DFT results

- Dy2Ni3B6(110) surface (space group Cmmm), top layer 2 B, then Dy: r2SCAN tensile surface stress τ averaged over in-plane directions -0.6 N/m
- RbNbO3(010) surface (space group P-1), top layer half a plane of Rb, then O: r2SCAN tensile surface stress τ averaged over in-plane directions 0.0 N/m
- Sn5TeSe4(010) surface (space group C2/m), top layer Sn5TeSe4, then Sn5TeSe4: r²SCAN+rVV10 tensile surface stress τ averaged over in-plane directions 0.5 N/m
- Y5Mg13Cu5(001) surface (space group Cmcm), top layer half a plane of Mg, then Mg and Mg: r2SCAN tensile surface stress τ averaged over in-plane directions 0.2 N/m